Computed values

With r2SCAN+rVV10, we obtain for a surface O atom (bonded to Si, and to Zr of the adsorbate; 0.3 Å below the adsorbate-free surface's top heavy atom) beside the adsorbed product of the step O-Zr(NEtMe)3* + H2O → O-Zr(NEtMe)2(OH)* + HNEtMe (earlier: Zr(NEtMe)4 binds at O-H and loses NEtMe as HNEtMe) on α-cristobalite SiO$_2$(101) slab with single (Q3) silanols at a coverage of 4.9 nm⁻² (coverage = 0.61/nm2) (remark: the product may have lower forms) a bonded O–Si distance of 1.59 angstrom and a r(O_surf–Zr_ads) of 2.00 angstrom.